Calculated properties

zinc diiodide (I-42d, tetragonal) by r²SCAN, static, by perturbation theory => powder-averaged static d 9.11 pm/V, largest static d for like polarisations 12.44 pm/V
hemimorphite (Zn4Si2O7(OH)2·H2O) by r²SCAN, static, by perturbation theory => powder-averaged static d 0.33 pm/V, largest static d for like polarisations 0.78 pm/V
TlTeO2F (Cm, monoclinic) by r²SCAN, static, by perturbation theory => powder-averaged static d 8.96 pm/V, largest static d for like polarisations 19.82 pm/V
GaNaGeSe4 (I-4, tetragonal) by r²SCAN, static, by perturbation theory => powder-averaged static d 17.30 pm/V, largest static d for like polarisations 23.64 pm/V